{"compound": "CdO2Sn", "space_group": "P4/nmm, No. 129", "method": "DFT (LDA)", "enthalpy of formation [eV/atom]": -1.2}
{"compound": "Ag2CuAl", "space_group": "P2/m", "method": "DFT-PBEsol", "remark": "doubtful", "energy difference ΔE with respect to the Cm arrangement having 100% dissimilar-atom pairs [meV/atom]": 12.70}